Simulation summary

HSE06 on r2SCAN geometries predicts that an O atom (bonded to 3 Ga; 2.74 Å from the defect) at an O vacancy holding one H (charge -1; as H on metal; the missing O was bonded to 1 In and 3 Ga; nearest metals Ga at 1.8 Å, Ga at 2.2 Å, In at 2.2 Å, Ga at 2.4 Å and Ga at 3.0 Å) in a-InGaZnO (In:Ga:Zn = 1:3:2) (remark: such values missed their lab check; a learned potential made the glass; metals trap two of the electrons, and in HSE06 such forms are almost never as stable as charge +1; includes a lasting rearrangement of the glass) has a C_Q (e²qQ/h) of ¹⁷O of 6.28 MHz.